Within WC, the (100) surface of Li5CuO4 (space group C2/m) (8.9 Å film) is found to have an EA of 4.5 eV.

Within HISS, a (110) film of Rb2TeO2F4 (about 10 Å thick ({10-10} on the underlying hexagonal axes)) is found to have an EA of 1.8 eV.

The (010) surface of Y2SSe2 (space group Immm) (8.4 Å film) was studied in WC, where its EA equals 4.0 eV.

Within HSE06 hybrid DFT, the (100) surface of AgInSe2 (space group Pna21) (14.6 Å film) is found to have an EA of 4.7 eV.

The (100) surface of tetragonal Al$_2$Ga$_3$As$_2$Sb$_3$ (space group I-4m2, #119) (4.2 Å thick film) was studied in PBEsol+D3(BJ) (remark: doubtful: the cells may differ in a second way, such as a distortion that only some of them made, so their differences needn't come from the stated change), where its EA equals 3.8 eV.

A sheet of hexagonal WTe$_2$ (space group P-6m2, #187) (1L) was studied in rVV10, where its EA equals 3.8 eV.

Within MS-B86bl, a sheet of MoZrSe$_4$ is found to have an EA of 5.4 eV.

The (010) surface of orthorhombic IrF$_4$ (space group Fdd2, #43) (16.7 Å thick film) was studied in HSE06 hybrid DFT, where its EA equals 6.7 eV.

The (100) surface of orthorhombic CuLi$_4$NBr$_2$ (space group Immm, #71) (3.6 Å thick film) was studied in HSE06 hybrid DFT, where its EA equals 2.3 eV.

The (100) surface of Sr2CoWO6 (space group I4/m) (8.3 Å film) was studied in HISS (remark: not the ground state; doubtful: this k-mesh is coarse for a metal), where its EA equals 3.4 eV.

The (11-20) surface of rhombohedral CsIBr$_2$ (space group R-3m, #166) (6.4 Å thick film) was studied in WC, where its EA equals 4.1 eV.

The (010) surface of monoclinic MnCaF$_6$ (space group C2/m, #12) (8.6 Å thick film) was studied in HSE06 hybrid DFT, where its EA equals 5.9 eV.

Within HISS, the (100) surface of tetragonal Zn$_3$MgO$_4$ (space group I4/mmm, #139) (10.6 Å thick film) is found to have an EA of 2.5 eV.

The (11-20) surface of rhombohedral ZnHgO$_2$ (space group R-3m, #166) (8.0 Å thick film) was studied in r2SCAN+D4, where its EA equals 4.2 eV.

Within BLYP, the (100) surface of triclinic CoLaN$_3$ (space group P-1, #2) (4.0 Å thick film) is found to have an EA of 2.3 eV.

Within HISS, the (010) surface of monoclinic SnPbS$_2$ (space group C2/m, #12) (4.1 Å thick film) is found to have an EA of 3.1 eV.